At the DFT (PBEsol) level, Hf₂Se₇Sr₃ (space group I4/mmm, No. 139) shows a volume per atom of 27.8 Å3/atom.